According to r2SCAN+rVV10, a surface Ti atom (bonded to 5 N, and to Cl of the adsorbate; 0.1 Å above the adsorbate-free surface's top heavy atom) beside the adsorbed product of the step ZrCl4 → ZrCl3* + Cl* on clean (100) surface of TiN (adsorbate coverage of 0.86 per nm²) (remark: the product may have lower forms) has a Ti-N bond length (min) of 2.07 Å, a longest Ti–N bond length of 2.20 Å and a d(Ti–Cl_ads) of 2.35 Å.